CoPt4Zn (P4/mmm) / rVV10 / computed band gap 0.00 eV
sodium scandium silver chloride NaScAg2Cl6 (No. 146) / optPBE-vdW (remark: doubtful) / ΔH_f -1.60 eV atom⁻¹